DFT results

[r2SCAN on HSE06 geometries] BN in F-43m, defect pair of a C-for-N substitution and a S-for-N substitution, charge +1, spin 1/2, about Cs symmetry, nucleus: B with 3 N at 1.54 to 1.55 Å and 1 C at 1.70 Å, 1.7 Å from the atom with the most spin: ¹¹B quadrupolar coupling constant C_Q = 0.81 MHz, N↑ − N↓ in the atom's Voronoi cell = 0.105 electrons